First-principles data

At the DFT (PBEsol) level, ZrSnHf4O12 in I222 shows an alloy formation enthalpy from the C222 parent compounds ZrHf2O6 and SnHf2O6 of -0.153 meV/atom.